First-principles data

At the rev-vdW-DF2 level, Mo–ring bond cleavage in Mo(cyclo[CCHCHCHCH])(CO)2(NO)* on Mo(321) to give adsorbed Mo(CO)2(NO) and adsorbed cyclo[CCHCHCHCH] shows a Mo-C distance in the transition state (breaking bond) of 3.29 Å, a magnitude of the transition state's imaginary frequency (rigid slab) of 70 cm-1, a net Bader charge on the adsorbate in the transition state of -3.56 e and a zero-point correction to the forward barrier of -0.01 eV.